DFT results

HSE06 + transition-state theory with r²SCAN prefactors gives oxygen vacancy in amorphous InGaZnO$_{4}$ (168-atom model no. 8) (remark: a learned potential made the glass; not checked against measurements; corrected for the glass's own relaxation; a lower path may be missing) a log10 of the diffusion pre-exponential factor D$_{0}$ in cm²/s, charge state +2, 100 to 400 °C of -1.9.